Simulation summary

| crystal | case | theory | remark | result |
|---|---|---|---|---|
| the reaction Al(CH3CH(CH2)CH3)I* → Al(CH3CH(CH2)CH3)* + I* on Al/Cu-terminated η2-CuAl(001) (axes b < c < a) | - | optB88-vdW//rev-vdW-DF2 | this method puts whole depositions too far uphill | reaction energy (each species adsorbed separately) -0.09 eV |
| reaction HfHCp(NH)* → HfH(Cp)* + NH* on Hf/N-terminated HfN(100) | - | optB88-vdW//rev-vdW-DF2 | this method puts whole depositions too far uphill | reaction energy (each species adsorbed separately) 1.88 eV |
| amorphous ZnSnO3 | reaction Sn-O + NH3 → Sn-NH2 + H-O of one molecule with one Sn-O bond, lowest found in a search over such bonds | r²SCAN on r²SCAN+rVV10 geometries | the same calculation in r2SCAN+rVV10 missed its lab check on reaction energies; a learned potential made the glass; the search is unsure in glasses with a metal; may be too high, as the bonds picked for it gave no value; the attacked bond doesn't fully break; includes a lasting rearrangement of the glass | reaction energy (from the free gas and the empty glass, negative if favourable) 0.70 eV |
| HF* → F* + H* on Rh(100) | - | rev-vdW-DF2 | not checked against measurements | reaction energy (each species adsorbed separately) -0.45 eV |
| elementary step H2* → 2H* on Mo(110) in the presence of 12.5 CO* per nm² | simulation cell of 1.12 nm² in the surface plane | RPBE//rev-vdW-DF2 | not checked against measurements | reaction energy (each species adsorbed separately) -0.25 eV |
| reaction Mo(Cp)* → Mo(cyclo[CCHCHCHCH])* + H* on Mo/Si-terminated tetragonal MoSi2(110) | - | r²SCAN+rVV10//rev-vdW-DF2 | this method puts whole depositions too far uphill | reaction energy (each species adsorbed separately) 0.40 eV |
| NH2/NH-terminated β-Si3N4(0001) (6.0 NH2/nm², 6.0 NH/nm²) | etch step (*N)2(*NH)SnF + HCl(g) → (*N)2SnClF···*NH2 (HCl adding across the Sn-N back bond (to *NH); Sn in place of the reacting Si atom), periodic slab with a lateral area of 1.50 nm² | RPBE//r²SCAN+rVV10 | not checked against measurements | reaction energy (from the separated reactants to the product) -0.61 eV |
| amorphous SrTiO3 | reaction Sr-O + H2 → Sr-H + H-O of one molecule with one Sr-O bond, at one 2.54 Å bond picked for a low transition state, with the attacked Sr bonded to 7 O, and the leaving O to 1 Ti and 3 Sr at angles of 100°, 104° and 146° to the bond | r²SCAN+rVV10 | this method missed its lab check on reaction energies; a learned potential made the glass; other bonds change too; the search is unsure in glasses with a metal; reducing the cations instead may be far more favourable; the attacked bond doesn't fully break | reaction energy (from the free gas and the empty glass, negative if favourable) 0.23 eV |
| a-InGaZnO4 | reaction Zn-O + H2 → Zn-H + H-O of one molecule with one Zn-O bond, avg. over 3 typical bond sites | r²SCAN+rVV10 | this method missed its lab check on reaction energies; a learned potential made the glass; the search is unsure in glasses with a metal; reducing the cations instead may be far more favourable | reaction energy (from the free gas and the empty glass, negative if favourable) 1.20 eV |
| reaction Ru(PhEt)(chd)* → Ru(PhEt)* + chd* on Ru(10-11) | PhEt: ethylbenzene, chd: 1,3-cyclohexadiene | rev-vdW-DF2 | this method puts whole depositions too far uphill; an adsorbed state has a lower form, perhaps behind a barrier | reaction energy (each species adsorbed separately) -2.94 eV |
| hydrogen-containing amorphous carbon (36 at.% H, cell formula C96H54) | reaction C-C + HBr → C-Br + H-C of one molecule with one C-C bond, min. found across such bonds | PBE0-D3(BJ) on r²SCAN+rVV10 geometries | the same calculation in r2SCAN+rVV10 missed its lab check on reaction energies; the glass is a bond-switching model; the search may have missed a lower form | reaction energy (from the free gas and the empty glass, negative if favourable) -1.05 eV |
| SiCO glass without hydrogen (carbon content 9 at.%, represented by Si42C10O64) | reaction Si-C + H2S → Si-SH + H-C of one molecule with one Si-C bond, r(Si–C) = 1.97 Å, one bond chosen for a low product energy, attacked SiO_3C_1, leaving CSi_4, angles to the bond 100°, 110°, 111° | r²SCAN on r²SCAN+rVV10 geometries | the same calculation in r2SCAN+rVV10 missed its lab check on reaction energies; the glass is a bond-switching model | reaction energy (from the free gas and the empty glass, negative if favourable) -1.79 eV |
| reaction Ir(EtCp)(chd)* + H* → Ir(chd)* + EtCpH* on Ir(211) | EtCpH: 1-ethylcyclopentadiene, chd: 1,3-cyclohexadiene | RPBE//rev-vdW-DF2 | this method puts whole depositions too far uphill; an adsorbate's ring lies on the surface, and has nearly left its metal | reaction energy (each species adsorbed separately) -1.36 eV |
| monoclinic HfO2(-111) hydroxylated to 2.3 terminal OH/nm² and 2.3 bridging OH/nm² | reaction O-H* + AlBr3 → O-AlBr2* + HBr (first ligand exchange), periodic cell with a 1.31 nm² cross section | HSE06-D3(BJ)//r²SCAN+rVV10 | not checked against measurements | reaction energy (from the separated reactants to the separated products, at the best site found) -2.33 eV |
| the reaction SiH2Cl2* → SiH2Cl* + Cl* on Si-terminated Mo3Si(110) precovered with 3.7 N(CH3)2 per nm² | 1.35 nm² cell | r²SCAN+rVV10//rev-vdW-DF2 | not checked against measurements; the layer rearranges into a higher form than its reference, and a lower one may exist; the search may have missed a lower arrangement of the layer | reaction energy (each species adsorbed separately) 0.17 eV |
| fragmentation of surface-bound SiH3CH3 into CH3 and SiH3 adsorbates on Si-terminated TaSi2(10-12) after preadsorption of 6.5 × 10¹⁴ I atoms/cm² | simulation cell of 1.53 nm² in the surface plane | r²SCAN+rVV10//rev-vdW-DF2 | not checked against measurements; the surface itself rearranges; an adsorbed state may be short-lived; the layer rearranges into a higher form than its reference, and a lower one may exist; the search may have missed a lower arrangement of the layer | reaction energy (each species adsorbed separately) 1.35 eV |
| CH3NH2* → CH2NH2* + H* step on Al-terminated D0₂₃-ZrAl3(110) | - | rev-vdW-DF2 | not checked against measurements | reaction energy (each species adsorbed separately) -0.11 eV |
| otherwise H-terminated (111) face of diamond | reaction Br* + H* → HBr(g) (recombinative desorption) at two neighbouring top atoms (C-Br and C-H), periodic cell with a 0.88 nm² cross section | r²SCAN+rVV10 | not checked against measurements; a structure isn't fully relaxed | reaction energy (to the separated products) 3.58 eV |
| β2 phase of the otherwise clean GaAs(001)-(2×4) surface | reaction Al(CH3)2* → AlCH3* + CH3* (decomposition of an adsorbed fragment; the group's CH3 moves to a surface Ga atom that is two bonds from its site, and its Al atom bonds to a surface As atom that is bonded to its site) at a threefold atom at the trench's edge and the dimer atom that it bears (Ga-CH3 and As-Al(CH3)2), 2.55 nm² slab cell | HSE06-D3(BJ)//r²SCAN+rVV10 | not checked against measurements; the surface rearranged as it relaxed | reaction energy 0.55 eV |
| methylated silica glass (SiCOH) with equal numbers of methyl groups and Si atoms (simulation cell Si22C22O33H66) | reaction Si-CH3 + H2S → Si-SH + CH4 of one molecule with one Si-CH3 bond, attack at the Si of one SiO2C2 unit, 1.85 Å bond picked for low final-state energy, leaving C attached to 3 H and 1 Si at 111°, 111° and 112° to this bond | r²SCAN+rVV10 | this method missed its lab check on reaction energies; the glass is a bond-switching model | reaction energy (from the free gas and the empty glass, with the by-product removed to the gas, negative if favourable) -0.81 eV |
| H-terminated Ge(110) (one H per surface Ge atom) | etch step (*Ge)(*GeH)2Ge• + Cl2(g) → (*Ge)(*GeH)2GeCl + Cl(g) (the dangling bond taking Cl from Cl2), periodic slab with a lateral area of 1.36 nm² | r²SCAN+rVV10 | not checked against measurements; other bonds change too; without the halogen atom's spin-orbit coupling | reaction energy (from the separated reactants to the separated products) -1.24 eV; reaction energy (from the separated reactants to the adsorbed products, before desorption) -2.79 eV |
| otherwise clean Si(001)-(2×1) with a Ge top layer | reaction GeCl3* → GeCl2* + Cl* (decomposition of an adsorbed fragment; the group's Cl moves to a surface Ge atom that is two bonds from its site, and its Ge atom bonds to a surface Ge atom that is two bonds from its site) at the two atoms of one dimer (Ge-GeCl3 and Ge-Cl), 2.36 nm² slab cell | RPBE//r²SCAN+rVV10 | not checked against measurements; a state with two lone dangling bonds may have a lower, spin-polarized form | reaction energy 0.10 eV |
| the reaction Al(CH2CHCH2)I* → Al(CH2CHCH2)* + I* on Al-terminated Ni2Al3(10-11) | - | rev-vdW-DF2 | this method puts whole depositions too far uphill | reaction energy (each species adsorbed separately) -0.05 eV |
| SiH4_ads + Br_ads → SiH3_ads + HBr_ads on the ScSi(010) surface (axes c < a < b) terminated by both Sc and Si | - | RPBE//rev-vdW-DF2 | not checked against measurements | reaction energy (each species adsorbed separately) 2.33 eV |
| Ge(001) 2×1 surface without co-adsorbates | reaction Br* + H* → HBr(g) (recombinative desorption) at the two atoms of one dimer (Ge-Br and Sn-H), 2.56 nm² slab cell | r²SCAN+rVV10 | not checked against measurements | reaction energy (to the separated products) 1.75 eV; reaction energy (to the adsorbed products, before desorption) 1.38 eV; desorption energy of the gaseous product 0.38 eV |
| reaction dmap* → CH3CHCH2N(CH3)CH3* + O* on Al/Cu-terminated θ-CuAl2(101) | dmap: 1-dimethylamino-2-propoxide | RPBE//rev-vdW-DF2 | not checked against measurements | reaction energy (each species adsorbed separately) -0.42 eV |
| decomposition of surface-bound SiCl2N(CH3)2 to surface-bound N(CH3)2 and SiCl2 on silicon-terminated Mo5Si3(110) | - | optB88-vdW//rev-vdW-DF2 | not checked against measurements | reaction energy (each species adsorbed separately) -0.49 eV |
| ZrF3* scission to ZrF2* + F* on Si-terminated ZrSi2 (021) (axis convention c < a < b) | - | r²SCAN+rVV10//rev-vdW-DF2 | this method puts whole depositions too far uphill | reaction energy (each species adsorbed separately) 0.25 eV |
| reaction SiH2Cl2* → SiHCl2* + H* on Si-terminated PtSi(011) (axes b < a < c) precovered with 15.8 Si per nm² | simulation cell of 1.58 nm² in the surface plane | r²SCAN+rVV10//rev-vdW-DF2 | not checked against measurements; the surface itself rearranges; the layer rearranges into a higher form than its reference, and a lower one may exist; the layer rearranges into a lower form than its reference; an adsorbed state may be short-lived; the search may have missed a lower arrangement of the layer | reaction energy (each species adsorbed separately) -0.95 eV |
| H/Si(100)-(2×1) with H-Si-Si-H dimers | etch step (*Si)2(*SiH)SiH + H(g) → (*Si)2SiH2 + *SiH (H• breaking the Si-Si dimer bond; doped with P; P in place of a subsurface Si, two bonds from the site), periodic slab with a lateral area of 1.18 nm² | r²SCAN+rVV10 | not checked against measurements; a state is metallic, and so sensitive to the k-mesh | reaction energy (from the separated reactants to the product, at the best site found) -1.91 eV |
| AlN(10-10) with coadsorbed NH2 (one on each surface Al) and H (one on each surface N) | etch step *NH + HCl(g) → Cl (held as an anion, near the surface but with no covalent bond to it) + *NH-H (HCl splitting its H-Cl bond), periodic slab with a lateral area of 0.93 nm² | rev-vdW-DF2//r²SCAN+rVV10 | not checked against measurements; other bonds change too | reaction energy (from the separated reactants to the product) -1.43 eV |
| formation of Al(CH3CH(CH2)CH3)* and Cl* from Al(CH3CH(CH2)CH3)Cl* on the Al-terminated (100) facet of NiAl | - | RPBE//rev-vdW-DF2 | this method puts whole depositions too far uphill | reaction energy (each species adsorbed separately) -0.66 eV |